{"compound": "TiSSe", "space_group": "P3m1", "system": "on the lattice of HfSSe", "method": "rev-vdW-DF2", "bulk modulus B [GPa]": 15}
{"compound": "Mn₂ZrSnO₆", "space_group": "No. 146", "method": "MACE-MPA-0 (machine-learned potential)", "bulk modulus B [GPa]": 167}
{"compound": "YGaAlN₃", "space_group": "No. 156", "method": "GGA-PBEsol", "remark": "doubtful: the cell is unstable against strain in DFT", "bulk modulus B [GPa]": 204}
{"compound": "Heusler Co2MnGa", "space_group": "Fm-3m", "method": "CHGNet 0.3.0 (machine-learned potential)", "bulk modulus B [GPa]": 189}